{"formula": "InF3", "sg": "R-3c, No. 167", "case": "P = 10 GPa", "xc": "GLLB-SC", "computed direct gap Eg,dir [eV]": 8.003, "observed": "InF3 (R-3c) at ambient pressure: band gap 8.2 eV"}
{"formula": "SrSi2", "sg": "P6/mmm, No. 191", "xc": "DFT (PBEsol)", "remark": "doubtful", "DOS near EF (about ±0.2 eV) [states/eV per atom]": 0.544}